Simulation summary

transition-state theory on r2SCAN-D4//PBE0-D3(BJ) with Lindemann falloff run on the gas-phase reaction cyclo[C(CH3)(SiH3)CHCHCHCH] → cyclo[C(CH2)CHCHCHCH] + SiH4 (remark: the same calculation in ωB97M-V missed its lab check on main-group rates) finished: log10 of the rate constant in s⁻¹ at 300 °C in 100 Pa of N2 = -12.2
scalar-relativistic LDA run on calcium–tellurium neutral-atom pair in isolation, lowest-lying state found, measured from the free-atom dissociation limit (remark: not checked against measurements) finished: interaction energy at a separation of 0.6 Å = 1026.0 eV, interaction energy at a separation of 0.7 Å = 607.9 eV, interaction energy at a separation of 0.8 Å = 384.8 eV, interaction energy at a separation of 0.9 Å = 254.9 eV, interaction energy at a separation of 1 Å = 173.4 eV, interaction energy at a separation of 1.1 Å = 118.7 eV
rev-vdW-DF2 run on solid Ti(hmds)(C5H5)Cl2, molecular crystal, SG P-1, 2 f.u./primitive cell (remark: this method missed its lab check on differences between like compounds; this functional's sublimation energies depend on the pseudopotentials) finished: static energy of sublimation ΔE_sub, phonons and molecular vibrations excluded = 123.3 kJ/mol, heat of sublimation at 298 K (approximated as static energy − 2RT) = 118.3 kJ/mol, crystal dissociation energy into unrelaxed monomers = 129.0 kJ/mol, monomer relaxation energy E(optimized) − E(crystal geometry) = -5.7 kJ/mol
ωB97M-V without VV10//ωB97X-D3(BJ) run on gaseous RhBr2, name: rhodium dibromide (remark: not checked against measurements) finished: electronic contribution to the mean static polarizability = 13.1 Å3
rev-vdW-DF2 run on CH3C(CH)CHC(CH2)CH3 adsorbed on Ru(10-15) (remark: this method missed its lab check) finished: reaction energy of formation from gaseous CH4 and gaseous H2 = 4.16 eV
PBE0-D3(BJ)/SMD//B3LYP-D4 run on aqueous SiF2O(SiH2O)2 + H3PO4 ring-opening reaction (Si–O scission at SiF2-O, cluster model of strained SiO2), with 3 extra explicit water molecules and 1 M etchant, via an associative route (remark: this method missed its lab check; in ωB97M-V/SMD it lies below a neighboring minimum, so is no barrier from that side) finished: free energy of the Si–O bond-forming transition state TS1 relative to the isolated reactants at 25 °C = 35.0 kJ/mol
r²SCAN run on Mg at the Σ9 (221)[1-10] symmetric tilt grain boundary in fcc Cu, substituting for Cu 1.6 Å from the boundary plane, one solute atom per 0.77 nm² (remark: this method missed its lab check) finished: segregation energy from substitutional solution in bulk copper (negative when the solute is bound) = -0.17 eV
GGA-PBEsol run on InLi2Pd [F-43m, no. 216], structure optimized with r2SCAN finished: ballistic conductance per unit area across the (001) plane = 0.849 ×10¹⁵ S/m², ballistic conductance per unit area across the (110) plane = 0.809 ×10¹⁵ S/m², ballistic conductance per unit area across the (111) plane = 0.831 ×10¹⁵ S/m²